Simulation summary

According to HISS+SOC, a SrSnF6(001) slab (Fm-3m) (13.1 Å film) has an ionization potential of 11.53 eV.
At the HSEsol level, a LaCuAlSi2(100) slab (I-4m2) (8.1 Å film) shows a work function of 3.82 eV.
According to DFT (r2SCAN), a Ru2IrSi3(110) slab (P4/mmm) (4.2 Å film) has a mean distance to the nearest neighbour of 2.455 Å, a distance between the film's outermost nuclei of 2.057 Å and a shortest distance between two atoms of 2.436 Å.
According to SevenNet-0 (machine-learned potential), TiNbGaC (P63mc) has a shear modulus (Hill average) of 58.54 GPa, a Young's modulus (Hill average) of 154.6 GPa, an elastic constant C11 of 220.8 GPa, an elastic constant C12 of 103.1 GPa, an elastic constant C13 of 108.0 GPa and an elastic constant C33 of 214.8 GPa.